Crystal & Symmetry & System & Method & Remark & Result \\
\hline
PtAl$_5$ & P-3m1 & constrained to the NiAl$_5$ lattice & r²SCAN & - & lowest zone-center optical phonon frequency (negative if imaginary) 79.69 cm^-1 \\
Zr$_2$RuIn & P4/mmm & - & vdW-DF2 & - & lowest zone-center optical phonon frequency (negative if imaginary) 68.04 cm^-1 \\
RuPSe & P21/c & +2.25% biaxial strain in the (001) plane, other dimensions held & r²SCAN & - & lowest zone-center optical phonon frequency (negative if imaginary) 133.8 cm^-1 \\
Cd4HgS3Te2 & R3m & - & SevenNet-0+D3(BJ) (machine-learned potential) & - & lowest zone-center optical phonon frequency (negative if imaginary) 17.94 cm^-1 \\
MgZrZn & P4/nmm & (001)-plane biaxial strain: +3.6% & HSE12s & - & lowest zone-center optical phonon frequency (negative if imaginary) 95.06 cm^-1 \\
Hf$_2$MoAg & P4/mmm & - & HSE06 & - & lowest zone-center optical phonon frequency (negative if imaginary) 63.61 cm^-1 \\
Pd2Al & I4/mmm & - & MACE-MPA-0 (machine-learned potential) & - & lowest zone-center optical phonon frequency (negative if imaginary) 94.24 cm^-1 \\
Hg3ZnS4 & R3m & - & r²SCAN & - & lowest zone-center optical phonon frequency (negative if imaginary) 18.08 cm^-1 \\
KTaO$_3$ & Pm-3m & +2.4% shear deformation between [001] and [110] & r²SCAN & doubtful: two programs disagree under PBEsol & lowest zone-center optical phonon frequency (negative if imaginary) -43.84 cm^-1 \\
Au$_3$Cu & Pm-3m & uniaxial ε_[111] = -4.5%, ε$_⊥$ = 0 & HSE06 & - & lowest zone-center optical phonon frequency (negative if imaginary) 88.88 cm^-1 \\
ZrMoS$_4$ & Cm & - & r2SCAN+D3(BJ) & - & lowest zone-center optical phonon frequency (negative if imaginary) 108.8 cm^-1 \\
Ag$_2$AlBS$_4$ & I-4 & (001)-plane biaxial strain: +0.75% & PBEsol & - & lowest zone-center optical phonon frequency (negative if imaginary) 34.46 cm^-1; ε$_∞$ (isotropic average) 7.027; polarization-averaged long-wavelength refractive index 2.651; birefringence Δn (n$_e$ − n$_o$) -0.116 \\